Q: What does r2SCAN+U give for Y₂Mo₂O₇ (I4₁/a) (remark: not an altermagnet)?
A: The degree of spin polarisation of a current flowing in the best direction is 0.00 %, the largest altermagnetic band splitting is 0.00 eV and the mean altermagnetic band splitting is 0.000 eV.

Q: What does r2SCAN+U give for Li₂V₃O₅ (C2/m)?
A: The degree of spin polarisation of a current flowing in the best direction is 0.00 %, the largest altermagnetic band splitting is 0.00 eV and the mean altermagnetic band splitting is 0.000 eV.

Task: estimate the r²SCAN result for MnCoAl₂ (P4₂/mmc) (remark: not an altermagnet).
Answer: degree of spin polarisation of a current flowing in the best direction 0.00 %, largest altermagnetic band splitting 0.00 eV and mean altermagnetic band splitting 0.000 eV